YPSe₂S₂ (P1̄); r2SCAN+rVV10; minimum phosphorus–sulfur bond distance d_min 2.07 Å; minimum phosphorus–selenium bond distance d_min 2.16 Å; minimum yttrium–sulfur bond distance d_min 2.80 Å
Ba₃(BO₃)₂ (R3̄c); DFT (r2SCAN); dE_g/dP 107 meV/GPa; calculated change in band gap per unit volumetric strain -5.64 eV; calculated change in the smallest direct energy gap per unit volumetric strain -6.49 eV; inverse volume compressibility 52.7 GPa
La4IrSn3 (Pmm2); DFT (r2SCAN); free-carrier plasma energy without interband screening 2.31 eV; smallest eigenvalue of the unscreened plasma frequency tensor 1.97 eV; ħω of the lowest plasmon 12.29 eV; α_s (opaque sample) 50 %; daylight transmission at 10 nm thickness 30 %; spectral width of the hyperbolic regime 0.00 eV
CoP₄ (P2₁/c); DFT (r2SCAN); mean net atomic charge of Co from Bader analysis 0.31 e; mean net atomic charge of P from Bader analysis -0.08 e
C18H10Cl2 (P-1); r2SCAN+rVV10; minimum carbon–hydrogen bond distance d_min 1.08 Å; shortest C–C distance 1.36 Å; minimum carbon–chlorine bond distance d_min 1.74 Å
ScRh₂Sb (Fm3̄m); DFT (r2SCAN); partial DOS of Sc 3d states at E_F per eV and Sc atom 0.39; partial DOS of Rh 4d states at E_F per eV and Rh atom 1.18; partial DOS of Sb 5s states at E_F per eV and Sb atom 0.076; partial DOS of Sb 5p states at E_F per eV and Sb atom 0.58
NbGe (Cmcm); DFT (r2SCAN); mean Nb Bader volume 15.6 Å^3; mean Ge Bader volume 19.0 Å^3
K₂Li₂ThO₄ (C2/m); DFT (r2SCAN); formation energy -2.49 eV atom⁻¹
Sr₂PdPt₂ (C2/c); DFT (r2SCAN); optical dielectric constant (real part, 633 nm) 1.4; imaginary part of the relative permittivity at 633 nm 16
ZrPd₆Cu (P4/mmm); DFT (r2SCAN); formation energy -0.47 eV atom⁻¹
Li₂FeP₂O₇ (P2₁); r2SCAN+U; mean Li Bader volume 3.4 Å^3; mean Fe Bader volume 9.6 Å^3; mean P Bader volume 2.8 Å^3; mean O Bader volume 16.5 Å^3
Zr2Ti2N3 (C2/m); DFT (r2SCAN); incompressibility 220 GPa